Computed values

With BEEF-vdW, we obtain for BaMgIn₃ in #119 (+0.75% axial strain in the [100] direction) a calculated band-gap energy of 0.00 eV. Calculations on Mg3La3Pt2Zn in P-62m with PBEsol yield a calculated band-gap energy of 0.00 eV. Calculations on AuPF6 in Fm-3m (on the lattice of AuAsF6) with HSE06 yield a calculated band-gap energy of 3.47 eV. Calculations on SnSe₂ in #166 with HSE06 yield a calculated band-gap energy of 1.17 eV. Measurements on SnSe2 (P-3m1) find a band gap of 1.02 eV. With GW (G₀W₀@r²SCAN), we obtain for HP2-SiS₂ a calculated band-gap energy of 4.33 eV. Calculations on NiCu5 in Cmmm (at 5 GPa) with HISS yield a calculated band-gap energy of 0.00 eV. Calculations on murdochite-type Mg₆MnO₈ (+1% axial strain in the [001] direction) with HSE06 yield a calculated band-gap energy of 4.14 eV. Calculations on Ti₂Ru₇ in #69 (+1% axial strain in the [001] direction) with HSE12s yield a calculated band-gap energy of 0.00 eV. With HSE06, we obtain for Re₃Fe₂Co₃ in #6 a calculated band-gap energy of 0.00 eV. With LDA+U, we obtain for Sr₂MoCdO₆ in #225 (in the unit cell of Sr₂UCdO₆) a calculated band-gap energy of 2.25 eV. With LDA, we obtain for Ti₂Cu₃ in #129 a calculated band-gap energy of 0.00 eV. With LDA, we obtain for ordered VPtSe₃.₅Te₀.₅ in #156 (NM calculation) a calculated band-gap energy of 0.00 eV. Calculations on AgC4N3 in Ima2 (+0.8% biaxial strain in the (010) plane) with r²SCAN+D3(BJ) yield a calculated band-gap energy of 3.71 eV. Calculations on ordered Ba₀.₈Sr₀.₂Te in #166 with HSE06 yield a calculated band-gap energy of 2.34 eV. With GW (G₀W₀@r²SCAN), we obtain for Ge₂SiN₄ in #122 (-2% axial strain in the [001] direction) a calculated band-gap energy of 4.55 eV. Calculations on Ba2LaNbO6 in C2/m (+1.5% uniaxial strain along [010]) with B1WC yield a calculated band-gap energy of 4.49 eV. Calculations on BaCaZnP2 in Cmc21 with B1WC yield a calculated band-gap energy of 1.36 eV. Calculations on ordered Hf₂.₅Ti₀.₅Rh₄In in #10 (under biaxial strain of +2.4% in the (100) plane, other dimensions fixed) with HISS yield a calculated band-gap energy of 0.00 eV. Calculations on CSe2 in R-3c with HSE06+D3(BJ) yield a calculated band-gap energy of 2.89 eV. With HSE06, we obtain for CaFeOTe in #11 (under biaxial strain of +2% in the (001) plane, other dimensions fixed) a calculated band-gap energy of 2.53 eV. Calculations on CN in #216 with HSE06 yield a calculated band-gap energy of 0.00 eV. With HSE12, we obtain for Sr2AlNbO6 in P4/mmm (+2% uniaxial strain along [001]) a calculated band-gap energy of 2.32 eV. Calculations on Ba₄SrCdN₂Bi₂ in #65 with HSE06 yield a calculated band-gap energy of 0.37 eV. With optPBE-vdW, we obtain for FeCoNi₂ in #139 (biaxially strained by -2.4% in the (001) plane) a calculated band-gap energy of 0.00 eV.